Computed values

When the Fm-3m TbN(100)/P-1 HfZrO<sub>4</sub>(101) [baddeleyite (-101)] interface is calculated with r2SCAN+rVV10, the work of separation per unit area is 1.82 J m⁻², the shortest interatomic distance across the interface is 2.15 Å and the interface dipole barrier is -1.32 eV.